Calculated properties

hexagonal Co2Ge (P63/mmc) / revPBE / formation energy: -0.1 eV per atom
ScY2AlO6 (P-6m2) / GGA-PBE / formation energy: -3.4 eV per atom